Simulation summary

Formula, Theory, Remark, Result
"rhombohedral KLaO2(10-14)/hexagonal InN(10-10) heterojunction, fit 4", r2SCAN+rVV10 with HSE06 band edges, -, valence offset (film less substrate) -0.984 eV; conduction offset (film less substrate) 3.46 eV
1L α-In2Se3 (tetrahedral In down) contacted by Cu(110), r2SCAN+rVV10, -, unrelaxed work of separation 0.904 J/m²; spacing 2.31 Å; work function of the contact 4.48 eV; change of vacuum level on adding the sheet 1.04 eV
Cmcm CsCuO(100) on Fm-3m BaTe(100), r2SCAN+rVV10 with HSE06 band edges, -, valence offset (film less substrate) 0.278 eV; conduction offset (film less substrate) 0.422 eV
interface between WSi2 and InAlAs2(110), r2SCAN with HSE06 band edges, this method failed a lab check: a barrier's change between two contacts on one III–V crystal; this method failed a lab check: a barrier's change between two nitrides or other such compounds on Si or Ge, electron barrier 0.403 eV; hole barrier 0.957 eV
SnS2/ZrNCl vdW heterojunction, r2SCAN+rVV10, -, binding energy 12.3 meV/Å²; spacing 3.40 Å; interface dipole 0.0313 eV
orthorhombic GdGaO3(100)/cubic La2Hf2O7(110) heterojunction, r2SCAN+rVV10 with HSE06 band edges, 4f levels left out, valence offset (film less substrate) -0.815 eV; conduction offset (film less substrate) -0.896 eV
"β-In0.5Ga1.5O3/β-Al0.5In0.5GaO3 heterojunction, coherently strained to (001)-oriented β-In0.5Ga1.5O3", a dielectric-dependent hybrid + SOC, this method failed a lab check: barrier for holes, hole barrier from the first layer into the second -0.128 eV
rhombohedral Bi2Se3(0001) on a cubic AlAs(111)A substrate, r2SCAN+rVV10, -, work of separation 0.664 J/m²; shortest distance across 2.37 Å; interface dipole 0.150 eV